Simulation summary

* C dangling bond (backed by three Si, a C adatom over a second-layer C) with added H near the interface of SiO2 on the polar faces of 4H-SiC (model 2), 0.4 Å deep in amorphous SiO2 measured from interface 1, SiO2 on the (0001) Si face of 4H-SiC: HSE06 (remark: one site in one model; a lower structure may be missing; this method missed its lab check) binding energy (positive if bound) relative to interstitial H 7.2 Å into the 4H-SiC (Fermi level at mid-gap of 4H-SiC) 3.56 eV, binding energy (positive if bound) relative to interstitial H 7.2 Å into the 4H-SiC (Fermi level at the CBM of 4H-SiC) 3.57 eV